First-principles data

SiO2 on Si0.75Ge0.25(001) strained to Si, Si dangling bond (backed by two Si and one Ge, a model of the Pb1 centre) with Sb in place of the Si near the interface, 1.0 Å into the Si0.75Ge0.25 from interface 1 | HISS (remark: one site in one model; not checked against measurements) | passivation reaction energy (negative if exothermic) exchanging atoms with rhombohedral Sb and Si (Fermi level at mid-gap of Si0.75Ge0.25): -0.81 eV